Computed values

Calculations on Pd4CuIn (C2/m) with DFT-PBEsol yield a near-Fermi-level density of states (DOS, window half-width ≈ 0.2 eV) of 0.442 states/eV per atom, a Voigt–Reuss–Hill shear modulus of 48.64 GPa, an E_VRH of 133.6 GPa, a VRH Poisson's ratio of 0.373, a v_L (polycrystal) of 4.617 km s⁻¹ and a polycrystalline transverse sound velocity of 2.076 km s⁻¹.

Calculations on the (110) surface of Ta5Ru3 (P4/mmm) (11.2 Å film) with DFT-PBEsol yield a near-Fermi-level density of states (DOS, window half-width ≈ 0.2 eV) of 0.894 states/eV per atom.

With DFT-PBEsol, we obtain for a film with its surfaces parallel to the (010) planes of Cu2SnS3 (dicopper tin trisulfide) (about 11 Å thick (on the ordered crystal's own axes), with Te for the outermost S) a near-Fermi-level density of states (DOS, window half-width ≈ 0.2 eV) of 0.165 states/eV per atom.

With DFT (r2SCAN), we obtain for Sr3In4Ge2 (C2/m) a near-Fermi-level density of states (DOS, window half-width ≈ 0.2 eV) of 0.204 states/eV per atom.

Calculations on a film with its surfaces parallel to the (010) planes of Y3Au2Zn3 (about 10 Å thick (on the ordered crystal's own axes)) with BEEF-vdW yield a near-Fermi-level density of states (DOS, window half-width ≈ 0.2 eV) of 0.920 states/eV per atom.

Calculations on SrMg2Zn2In2(11-20) surface (R-3m) (11.5 Å film) with r2SCAN+D3(BJ)+SOC (remark: doubtful) yield a near-Fermi-level density of states (DOS, window half-width ≈ 0.2 eV) of 0.426 states/eV per atom.

With hybrid DFT (HSE06), we obtain for Sc4InGaN2(11-20) surface (P-6m2) (4.8 Å film) a near-Fermi-level density of states (DOS, window half-width ≈ 0.2 eV) of 0.421 states/eV per atom.

Calculations on CoIn2(010) surface (Fddd) (4.7 Å film) with DFT (r2SCAN) yield a near-Fermi-level density of states (DOS, window half-width ≈ 0.2 eV) of 0.533 states/eV per atom, a spin polarization around the Fermi energy of -14.76 % and a maximum local spin moment of 1.651 μ_B.

With rev-vdW-DF2, we obtain for Sr2Cu6As5(101) surface (I4/mmm) (4.1 Å film) a near-Fermi-level density of states (DOS, window half-width ≈ 0.2 eV) of 0.257 states/eV per atom.

Calculations on RbAgInCl6(100) surface (C2) (3.5 Å film) with r2SCAN+D3(BJ)-ATM yield a near-Fermi-level density of states (DOS, window half-width ≈ 0.2 eV) of 0.316 states/eV per atom.

With DFT-PBEsol, we obtain for HfZrMo (I4mm) a near-Fermi-level density of states (DOS, window half-width ≈ 0.2 eV) of 1.520 states/eV per atom and an average Fermi velocity of 3.012 10⁵ m/s.

Calculations on the (110) surface of HfPtNiIn (F-43m) (11.3 Å film) with HISS+SOC yield a near-Fermi-level density of states (DOS, window half-width ≈ 0.2 eV) of 0.356 states/eV per atom.